DFT results

r2SCAN+rVV10 run on bare tungsten(110), (tert-butylimido)tris(dimethylamido)tantalum adsorbed, surface cell area 1.13 nm² finished: Δμz of the cell on adsorption, with z along the outward normal and positive meaning positive end outward = 1.08 e Å, adsorbate-induced work function shift = -1.74 eV, ΔE_ZPE of adsorption = 0.02 eV, ΔS_ads (harmonic, 250 °C, 1 bar) = -309 J/(mol K)
r2SCAN+rVV10 run on bare molybdenum(110), (2,4-dimethylpentadienyl)(ethylcyclopentadienyl)ruthenium adsorbed, surface cell area 1.12 nm² (remark: crowded by its periodic images; the adsorbed molecule has a nearly broken bond) finished: Δμz of the cell on adsorption, with z along the outward normal and positive meaning positive end outward = 0.89 e Å, adsorbate-induced work function shift = -1.49 eV, ΔE_ZPE of adsorption = -0.26 eV
r2SCAN+rVV10 run on amorphous HfO2 with 6.7×10¹⁴ OH/cm², p-toluidine adsorbed, surface cell area 1.19 nm² (remark: one patch of a glass that a learned potential made) finished: Δμz of the cell on adsorption, with z along the outward normal and positive meaning positive end outward = 0.22 e Å, ΔE_ZPE of adsorption = 0.08 eV, ΔS_ads (harmonic, 250 °C, 1 bar) = -204 J/(mol K)
r2SCAN+rVV10 run on amorphous MoO3 with an OH density of 4.1 nm⁻², as a model of native Mo oxide, bis(dimethylamino)dimethylsilane adsorbed, surface cell area 1.46 nm² (remark: an electron probably moves on adsorption; one patch of a glass that a learned potential made; the adsorbed molecule is an ion) finished: Δμz of the cell on adsorption, with z along the outward normal and positive meaning positive end outward = 0.93 e Å, ΔE_ZPE of adsorption = 0.02 eV, ΔS_ads (harmonic, 250 °C, 1 bar) = -187 J/(mol K)
r2SCAN+rVV10 run on amorphous Al2O3 with 7.2×10¹⁴ OH/cm², butylamine adsorbed, surface cell area 1.11 nm² (remark: one patch of a glass that a learned potential made; the slab has a lower form) finished: Δμz of the cell on adsorption, with z along the outward normal and positive meaning positive end outward = 0.45 e Å, ΔE_ZPE of adsorption = 0.10 eV, ΔS_ads (harmonic, 250 °C, 1 bar) = -193 J/(mol K)
r2SCAN+rVV10 run on bare copper(111), bis(cyclopentadienyl)dihydridomolybdenum adsorbed, surface cell area 0.88 nm² finished: Δμz of the cell on adsorption, with z along the outward normal and positive meaning positive end outward = 1.06 e Å, adsorbate-induced work function shift = -2.16 eV, ΔE_ZPE of adsorption = -0.05 eV, ΔS_ads (harmonic, 250 °C, 1 bar) = -177 J/(mol K)
r2SCAN+rVV10 run on amorphous SiO2 with 4.1 OH per nm², carrying the product of O-H* + Ru(C6H6)(chd) → O-Ru(C6H6)(chd·H)*, H2 adsorbed, surface cell area 1.45 nm² (remark: one patch of a glass that a learned potential made; the precursor's own reaction is doubtful; the reference surface relaxed to a lower form; the slab has a lower form) finished: Δμz of the cell on adsorption, with z along the outward normal and positive meaning positive end outward = -0.02 e Å, ΔE_ZPE of adsorption = 0.07 eV, ΔS_ads (harmonic, 250 °C, 1 bar) = -84 J/(mol K)
r2SCAN+rVV10 run on amorphous Ta2O5 with 4.7 OH per nm², tetrakis(ethylmethylamido)hafnium adsorbed, 1.27 nm² cell (remark: crowded by its periodic images; one patch of a glass that a learned potential made; the slab has a lower form) finished: Δμz of the cell on adsorption, with z along the outward normal and positive meaning positive end outward = 0.21 e Å, ΔE_ZPE of adsorption = 0.15 eV, ΔS_ads (harmonic, 250 °C, 1 bar) = -276 J/(mol K)